Calculated properties

NbZr3CN3 (space group Pmm2) | PET-OMat-S (machine-learned potential) | shear modulus (Hill average) 137.0 GPa | Young's modulus (Hill average) 346.2 GPa | Poisson's ratio (Hill average) 0.263 | longitudinal speed of sound in a polycrystal 7.665 km/s | transverse speed of sound in a polycrystal 4.347 km/s | elastic Debye temperature 627.9 K
CuGaSeTe (space group Cc) | PET-OMat-S (machine-learned potential) | shear modulus (Hill average) 24.58 GPa | Young's modulus (Hill average) 63.83 GPa | Poisson's ratio (Hill average) 0.298 | longitudinal speed of sound in a polycrystal 3.917 km/s | transverse speed of sound in a polycrystal 2.099 km/s | elastic Debye temperature 237.8 K
Ba₆SnGeO₂ (space group Fm-3m) | MACE-MPA-0 (machine-learned potential) | shear modulus (Hill average) 23.36 GPa | Young's modulus (Hill average) 59.01 GPa | highest zone-centre vibration of the computed cell 272.5 cm⁻¹ | Poisson's ratio (Hill average) 0.263 | longitudinal speed of sound in a polycrystal 3.676 km/s | transverse speed of sound in a polycrystal 2.084 km/s
zinc blende aluminum arsenide (space group F-43m), at 6 GPa | LDA | shear modulus (Hill average) 41.01 GPa | Young's modulus (Hill average) 108.2 GPa | elastic constant C11 135.2 GPa | elastic constant C12 82.64 GPa | elastic constant C44 55.23 GPa; vs experimental value: AlAs (F-43m) at ambient pressure: shear modulus 44 GPa, Young's modulus 116 GPa, C11 120 GPa, C12 57 GPa; AlAs (zinc blende, F-43m) at ambient pressure: C44 59.9 GPa (77 K)